Crystal & Case & Theory & Mean distance to the nearest neighbour [Å] & Height between the outermost atoms [Å] & Mean distance from the Al site to its 6 nearest neighbours [Å] \\
\hline
AlBr3 & sheet, on the lattice of IrBr3 & DFT (PBEsol) & 2.500 & 2.875 & 2.500 \\